Formula; Space group; System; Functional; Mean Zr 3d5/2 BE (with core hole) [eV]; Range of Zr 3d5/2 core-level binding energies across sites [eV]
ZrN; P63/mmc; element: Zr; r²SCAN, with a core hole; 179.89; 0.60